Within r2SCAN, YMg2Pt4Al in R-3m is found to have a ρλ along the worst axis of 17.9 ×10⁻¹⁶ Ω m². La2Pt3AuSn4 in P-4m2 was studied in r2SCAN, where its ρλ along the worst axis equals 22.9 ×10⁻¹⁶ Ω m². Ag3Au2Ga3 in Cmcm was studied in r2SCAN, where its ρλ along the worst axis equals 16.8 ×10⁻¹⁶ Ω m². Within r2SCAN, MoPd3Pt3 in P63/m is found to have a ρλ along the worst axis of 22.1 ×10⁻¹⁶ Ω m². Ti5VGa2 in P-4m2 was studied in r2SCAN, where its ρλ along the worst axis equals 23.7 ×10⁻¹⁶ Ω m². Within r2SCAN, CaYPd4Ge2 in P-6m2 is found to have a ρλ along the worst axis of 18.6 ×10⁻¹⁶ Ω m². Ba6Ge2ON in P21/c was studied in r2SCAN+rVV10, where its ρλ along the worst axis equals 38.4 ×10⁻¹⁶ Ω m². LaPd4Cu2 in I4/mmm was studied in r2SCAN, where its ρλ along the worst axis equals 19.2 ×10⁻¹⁶ Ω m². Within r2SCAN, Y2Rh9B6 in P6/mmm is found to have a ρλ along the worst axis of 26.0 ×10⁻¹⁶ Ω m². Within r2SCAN, Sc2Pd9Zn in P4/mmm is found to have a ρλ along the worst axis of 20.2 ×10⁻¹⁶ Ω m². Ti5CrCo6 in Cmmm was studied in r2SCAN, where its ρλ along the worst axis equals 27.1 ×10⁻¹⁶ Ω m² and its transport spin polarisation equals 27 %. Sr2NiPt3Al4 in P-4m2 was studied in r2SCAN, where its ρλ along the worst axis equals 29.0 ×10⁻¹⁶ Ω m². LaPd3Zn9 in C2/m was studied in r2SCAN, where its ρλ along the worst axis equals 15.1 ×10⁻¹⁶ Ω m². SrIrAl in Pbcm was studied in r2SCAN, where its ρλ along the worst axis equals 58.8 ×10⁻¹⁶ Ω m². Within r2SCAN, SrCu2As2 in I4/mmm is found to have a ρλ along the worst axis of 26.0 ×10⁻¹⁶ Ω m². Hf4GaSb in P4/mcc was studied in r2SCAN, where its ρλ along the worst axis equals 35.2 ×10⁻¹⁶ Ω m².